DFT results

| Compound | Symmetry | Theory | Remark | Result |
|---|---|---|---|---|
| orthorhombic Pd2InBi | No. 31 | r2SCAN meta-GGA | - | crystal density 11.09 g/cc; mean nearest-neighbor separation 2.775 Å; unit cell dimension a 4.373 Å; unit-cell parameter b 6.432 Å; unit-cell parameter c 5.713 Å; average distance from the Bi site to its 6 nearest neighbors 2.926 Å |
| AgAlOSe | Pmm2 | MACE-MPA-0 (machine-learned potential) | doubtful: it includes the strain energy of another functional's geometry | enthalpy of formation -0.94 eV atom⁻¹ |